First-principles data

compound & case & theory & remark & log10 of the pseudo-first-order Eyring rate constant per bond in s⁻¹ at 80 °C and 1 mol/L etchant & log10 of the pseudo-first-order Eyring rate constant per bond in s⁻¹ at 160 °C and 1 mol/L etchant \\
\hline
the aqueous cleavage of the B-O bond of BF2-OSi(OH)3 (a cluster model of borosilicate glass) by H2PO4⁻ & 3 further explicit waters, etchant at 1 mol/L, associative path & LC-ωPBE-D3(BJ)/SMD//B3LYP-D4 & this method missed its lab check; the change with temperature is unreliable; rough, as its top isn't a saddle & 1.4 & 3.7 \\